Compound  Space group  Case  Method  Remark  Result
monoclinic TiZrLaNaO₆  P2/m, monoclinic  -  DFT (PBE)  -  volumetric mass density 5.124 g cm⁻³; mean nearest-neighbor separation 2.107 Å; a 5.508 Å; unit-cell parameter b 4.081 Å; c lattice constant 5.723 Å; lattice parameter β (conventional cell) 90.34 deg
MoO3-II  P21/m  F substituting for O (site 2 of 3), 4.17% F  r2SCAN+rVV10  doubtful: the moment doesn't fit the electron count, so bands are partly filled on this k-mesh  total spin moment per cell 0.556 Bohr magnetons; largest on-site spin moment 0.062 Bohr magnetons